Q: What does LDA give for Ge4S2TeSe (Pm) (3 + 3 superlattice) (remark: doubtful)?
A: The hole conductivity effective mass (directional harmonic mean) is 0.093 m_e.

Q: What does PW91 give for wurtzite AlP (P63mc)?
A: The hole conductivity effective mass (directional harmonic mean) is 0.443 m_e.

Q: What does GGA-PBE give for ordered Cd0.75Zn0.25Te0.25S0.25Se0.5 (Pm, monoclinic) (superlattice with a 3 + 3 repeat) (remark: doubtful: the cells may differ in a second way, such as a distortion that only some of them made, so their differences needn't come from the stated change)?
A: The hole conductivity effective mass (directional harmonic mean) is 0.264 m_e.

Q: What does GGA-PBEsol give for SnZrSrBaO6 (P4mm, tetragonal) (superlattice with a 1 + 1 repeat) (remark: doubtful)?
A: The hole conductivity effective mass (directional harmonic mean) is 1.354 m_e.

Q: What does GGA-PBEsol give for ordered KCl0.5Br0.5 (R-3m, rhombohedral)?
A: The hole conductivity effective mass (directional harmonic mean) is 1.438 m_e.

Q: What does GGA-PBEsol give for ordered Hg0.5Mg0.25Zn0.25S (P3m1, trigonal) (superlattice with a 1 + 1 repeat)?
A: The hole conductivity effective mass (directional harmonic mean) is 0.228 m_e.

Task: estimate the GGA-PBEsol result for In2GaScO6 (P-6m2, hexagonal) (superlattice with a 1 + 1 repeat) (remark: doubtful).
Answer: hole conductivity effective mass (directional harmonic mean) 1.681 m_e

Task: estimate the GGA-PBE result for ZnCd2SeSTe (Pmm2, orthorhombic) (superlattice with a 1 + 1 repeat).
Answer: hole conductivity effective mass (directional harmonic mean) 0.166 m_e